Calculated properties

| Formula | Functional | Remark | Volumetric mass density [g/cm^3] | Young's modulus E [GPa] | Average coordination number of the cations | Mean nearest-neighbour bond distance [angstrom] | Formation energy E<sub>f</sub> [eV atom⁻¹] |
|---|---|---|---|---|---|---|---|
| a-Zr<sub>0.3</sub>Hf<sub>0.28</sub>Si<sub>0.22</sub>Ti<sub>0.2</sub>O<sub>2</sub> | r²SCAN+rVV10 | a learned potential made the glass | 5.690 | 121 | 5.67 | 2.005 | -3.43 |